Calculated properties

Q: What does r²SCAN give for Sb2O2BrCl [P-1]?
A: The computed Kane energy EP of the lowest direct interband transition is 2.69 eV.

Q: What does r²SCAN give for YbCl2 [Pnnm]?
A: The Raman shift of the strongest line above 50 cm⁻¹ is 222 1/cm, the absolute Raman efficiency of the dominant line at wavenumbers greater than 50 cm⁻¹ is 123.5 10⁻⁹ per cm and steradian, the Raman efficiency summed over all non-longitudinal modes above 50 cm⁻¹ is 420.1 10⁻⁹ per cm and steradian, the integrated intensity of the dominant Raman line normalised to the sum over all lines above 50 cm⁻¹ (LO lines excluded) is 29 % and the highest Γ-point phonon frequency without LO–TO splitting is 253 1/cm.

Q: What does r²SCAN give for Nb12Ge3Sb [Fm-3]?
A: The ΔEf is -0.34 eV/atom.

Q: What does r2SCAN+rVV10 give for Ge5Te2 [P-4m2]?
A: The ΔEf is 0.02 eV/atom.